Calculated properties

| Compound | Symmetry | System | Functional | Result |
|---|---|---|---|---|
| Ga4 Hg1 Sb4 Te1 | Cm | (30-2) slab | r2SCAN+rVV10 | surface energy 0.57 J/m2 |
| Ag1 Ga1 Se4 Sn1 | I-4 | - | HSE06 with spin-orbit coupling where it matters, at 300 K | density-of-states mass of the electrons in HSE06 0.18 mₑ |
| AgZn2InTe4 | I-42m | temperature: 300, grain: 20 | Boltzmann equation in r2SCAN+rVV10 | mean lattice thermal conductivity at 300 K by the Boltzmann equation in r2SCAN 3.62 W/(m K); lattice thermal conductivity in its worst direction at 300 K by the Boltzmann equation in r2SCAN 3.34 W/(m K); ratio of the best direction's lattice thermal conductivity to the worst's at 300 K by the Boltzmann equation in r2SCAN 1.13; mean width of the phonons, as a share of their frequency, at 300 K by the Boltzmann equation in r2SCAN 1.80 %; share of the lattice thermal conductivity that is tunnelling between modes at 300 K by the Boltzmann equation in r2SCAN 2.40 %; mean lattice thermal conductivity in grains of 20 nm at 300 K by the Boltzmann equation in r2SCAN 1.12 W/(m K) |
| P1 Rh1 Sr1 | Pnma | - | Meep, on r2SCAN+rVV10 | wire-grid extinction ratio at 365 nm 14.1 dB; wire-grid transmittance at 365 nm 65 % |